DFT results

formula & symmetry & method & result \\
\hline
monoclinic Cr1 Se5 V1 & P2$_1$/m & r2SCAN+rVV10 & cell volume per atom 20.8 Å³/atom \\
rhombohedral Al2 Br8 Cs1 In1 & R$\bar{3}$ & r2SCAN+rVV10 & electron occupation of the 4p subshell per bromine atom 5.4; mean energy of the filled bromine 4p states measured from the valence band edge -2.09 eV \\
monoclinic Bi1 Gd1 I6 & C2 & r2SCAN+rVV10 & E$_{hull}$ 4 meV/atom; cohesive energy per atom 2.99 eV/atom; density ρ 5.40 g/cm³; formation energy with SOC -1.000 eV/atom \\
monoclinic La1 O6 Sr2 Ta1 & C2/m & r2SCAN shifted to the HSE06 gap & lowest photon energy with direct absorption coefficient α$_{dir}$ ≥ 1 μm⁻¹ 5.59 eV; computed onset energy in excess of the band gap E$_g$ 0.45 eV; lowest photon energy with direct absorption coefficient α$_{dir}$ ≥ 10 μm⁻¹ 5.92 eV; direct optical absorption coefficient α at λ = 589 nm 0.00 per μm; ideal solar cell efficiency η (thickness L = 0.5 μm, direct absorption) 0.0 % \\
monoclinic Ag1 F4 In1 & C2/c & r2SCAN meta-GGA & ΔE(VB1–VB2) 0.00 eV \\
orthorhombic Cu1 O4 Pt1 Rb2 & Amm2 & HSE06 hybrid DFT & computed min. direct gap 1.54 eV \\
RbCuCl4 & C2/c & r2SCAN+rVV10 & electron eff. mass (10° off the (100) normal) 1.3 m0; effective mass of electrons at an angle of 10° to the crystallographic c axis 5.5 m0; electron m* (∥ b) 8.3 m0 \\
orthorhombic C$_7$H$_{16}$N$_2$O$_9$ & P2$_1$2$_1$2 & r2SCAN+rVV10 shifted to the HSE06 gap & lowest photon energy with direct absorption coefficient α$_{dir}$ ≥ 1 μm⁻¹ 5.46 eV; computed onset energy in excess of the band gap E$_g$ 0.31 eV; lowest photon energy with direct absorption coefficient α$_{dir}$ ≥ 10 μm⁻¹ 6.43 eV; direct optical absorption coefficient α at λ = 589 nm 0.00 per μm; ideal solar cell efficiency η (thickness L = 0.5 μm, direct absorption) 0.0 % \\